rhombohedral silver bismuth selenide in R-3m, rhombohedral, electron transport
functional: HSE06 + spin-orbit coupling
maximum power factor per unit relaxation time (PF/τ) for Seebeck magnitudes ≥ 100 μV/K at 300 K: 4.8 ×10¹⁰ W/(m K² s)
maximum power factor per unit relaxation time (PF/τ) for Seebeck magnitudes ≥ 100 μV/K at 600 K: 14 ×10¹⁰ W/(m K² s)
maximum power factor per unit relaxation time (PF/τ) for Seebeck magnitudes ≥ 100 μV/K at 900 K: 38 ×10¹⁰ W/(m K² s)

MgGa2Te4 in I-4, electrons
functional: HSE06 + spin-orbit coupling
maximum PF/τ at 300 K: 12 ×10¹⁰ W/(m K² s)
maximum PF/τ at 600 K: 37 ×10¹⁰ W/(m K² s)
maximum PF/τ at 900 K: 62 ×10¹⁰ W/(m K² s)

Ag3SbSe4 in I-42m, tetragonal, electron transport
functional: HSE06 + spin-orbit coupling
maximum power factor per unit relaxation time (PF/τ) for Seebeck magnitudes ≥ 100 μV/K at 300 K: 1.0 ×10¹⁰ W/(m K² s)
maximum power factor per unit relaxation time (PF/τ) for Seebeck magnitudes ≥ 100 μV/K at 600 K: 2.9 ×10¹⁰ W/(m K² s)

Ga4SnSb2Se in I-42m, electrons
functional: HSE06 + spin-orbit coupling
maximum power factor per unit relaxation time (PF/τ) for Seebeck magnitudes ≥ 100 μV/K at 300 K: 3.9 ×10¹⁰ W/(m K² s)
maximum power factor per unit relaxation time (PF/τ) for Seebeck magnitudes ≥ 100 μV/K at 600 K: 13 ×10¹⁰ W/(m K² s)
maximum power factor per unit relaxation time (PF/τ) for Seebeck magnitudes ≥ 100 μV/K at 900 K: 32 ×10¹⁰ W/(m K² s)